Calculated properties

[DFT (r2SCAN)] (112)-oriented tetragonal intermetallic AcAl₁₂ surface (#139): surface formation energy = 0.95 J m-2